Calculated properties

Compound, Space group, System, Method, E_form [eV]
TaW3S2Se6, P-6m2, "neutral antisite Se on the S sublattice, 48-atom cell, μi = μi(pure element)", r2SCAN+D3(BJ), 0.4
AuI, C2/m, "neutral Au-site vacancy (site 2 of 2), I-rich case, periodic cell with 32 atoms", rVV10, -0.4